Crystal, Symmetry, Case, Theory, Remark, Result
diamond cubic Si, -, "Sc interstitial defect (Scᵢ), global-minimum configuration found for each charge state", DFT-HSE06, the spin is unsure, "variation in defect formation energy with Fermi level at the top of the valence band, charge state +1, isotropic volume change of -1.5% 128 meV; variation in defect formation energy with Fermi level at the top of the valence band, charge state +1, isotropic volume change of +1.5% -122 meV; change in defect formation energy at -2% biaxial strain in the (001) plane, most favorable orientation, charge state +1, Fermi level at the VBM 250 meV; change in defect formation energy at +2% biaxial strain in the (001) plane, most favorable orientation, charge state +1, Fermi level at the VBM -72 meV; change in defect formation energy at -1% strain under uniaxial stress along [110] for charge state +1, most favorable orientation, Fermi level at the VBM 113 meV; change in defect formation energy at +1% strain under uniaxial stress along [110] for charge state +1, most favorable orientation, Fermi level at the VBM -25 meV"
4H-SiC, P63mc, "B on Si's site next to interstitial O, in its lowest form at each charge", DFT-HSE06, not checked against measurements, "ΔE^f (q = 0, hydrostatic, ΔV/V0 = -1.5%) 120 meV; ΔE^f (q = 0, hydrostatic, ΔV/V0 = +1.5%) -121 meV; formation enthalpy change of the defect in charge state 0 with -2% equibiaxial strain in the (001) plane 273 meV; formation enthalpy change of the defect in charge state 0 with +2% equibiaxial strain in the (001) plane -282 meV; change in defect formation energy at -1% strain under uniaxial stress along [100] for charge state 0, most favorable orientation -81 meV; change in defect formation energy at +1% strain under uniaxial stress along [100] for charge state 0, most favorable orientation -129 meV"